r2SCAN gives an O atom (neighbours Zn at 1.93 Å (which has 4 O), Ga at 1.96 Å (4 O), Zn at 2.01 Å (5 O), In at 2.21 Å (6 O); 2.51 Å from the defect) at interstitial H (charge -1; as H on metal; nearest metals Ga at 1.7 Å, Zn at 1.7 Å, Zn at 2.8 Å, Ga at 3.1 Å and Zn at 3.2 Å) in amorphous InGaZnO4 (remark: not checked against measurements; a learned potential made the glass; usually not the lowest form at this charge; without the cell's charged background, about 0.2 eV higher per unit of positive charge; with the core hole its sign may differ) an O 1s BE shift (initial state only) vs. mean O BE of the defect-free film of -0.42 eV and an initial-state O 1s core-level shift (CLS) from the same atom's binding energy in the pristine structure of -0.43 eV.